| Compound | Symmetry | Method | Bulk modulus [GPa] |
|---|---|---|---|
| BaIrRhP2 | I-4m2 | MACE-MPA-0 (machine-learned potential) | 72 |
| ordered Al2Sn0.5Si0.5Te | I-4, no. 82 | r²SCAN | 52 |